Calculated properties

Crystal; Symmetry; Theory; Result
francium titanium arsenide (Fr2TiAs2); Ibam; r2SCAN+rVV10; "field gradient Vzz (Fr) -12.1 ×10²¹ V/m²; field gradient's asymmetry (Fr) 0.26; field gradient Vzz (Ti) -4.52 ×10²¹ V/m²; field gradient's asymmetry (Ti) 0.04; quadrupole coupling size (Ti) 27.0 MHz; highest NQR line (Ti) 5.79 MHz"
bismuth nickel cobalt oxide (Bi2NiCoO6); P2_1/c; r2SCAN+U; "field gradient Vzz (Bi) -13.9 ×10²¹ V/m²; field gradient's asymmetry (Bi) 0.43; quadrupole coupling size (Bi) 141 MHz; highest NQR line (Bi) 23.2 MHz; field gradient Vzz (Ni) -1.37 ×10²¹ V/m²; field gradient's asymmetry (Ni) 0.48"
BaAs2Se4; Cc; r2SCAN+rVV10; "field gradient Vzz (Ba) -7.58 ×10²¹ V/m²; field gradient's asymmetry (Ba) 0.48; quadrupole coupling size (Ba) 43.3 MHz; highest NQR line (Ba) 22.5 MHz"
Pd5Cu2; C2/c; r2SCAN; "field gradient Vzz (Cu) -0.60 ×10²¹ V/m²; field gradient's asymmetry (Cu) 0.44; quadrupole coupling size (Cu) 3.18 MHz; highest NQR line (Cu) 1.64 MHz"
cesium rubidium vanadium selenide (CsRbVSe3); C2/m; r2SCAN+rVV10; "field gradient Vzz (Cs) 2.69 ×10²¹ V/m²; field gradient's asymmetry (Cs) 0.55; quadrupole coupling size (Cs) 0.223 MHz; highest NQR line (Cs) 0.046 MHz; field gradient Vzz (Rb) -2.10 ×10²¹ V/m²; field gradient's asymmetry (Rb) 0.82"
CaAg2Al2; P4/nmm; r2SCAN; "field gradient Vzz (Ca) 0.99 ×10²¹ V/m²; field gradient's asymmetry (Ca) 0.00; quadrupole coupling size (Ca) 0.974 MHz; highest NQR line (Ca) 0.209 MHz"
Ca10AlTi8NbSi10O50; P-1; r2SCAN; "field gradient Vzz (Al) -2.65 ×10²¹ V/m²; field gradient's asymmetry (Al) 0.42; quadrupole coupling size (Al) 9.40 MHz; highest NQR line (Al) 2.73 MHz; field gradient Vzz (Nb) -23.8 ×10²¹ V/m²; field gradient's asymmetry (Nb) 0.22"
hafnium copper silicide (HfCuSi); Pnma; r2SCAN; "field gradient Vzz (Hf) -9.26 ×10²¹ V/m²; field gradient's asymmetry (Hf) 0.71; quadrupole coupling size (Hf) 755 MHz; highest NQR line (Hf) 153 MHz; field gradient Vzz (Cu) 1.64 ×10²¹ V/m²; field gradient's asymmetry (Cu) 0.67"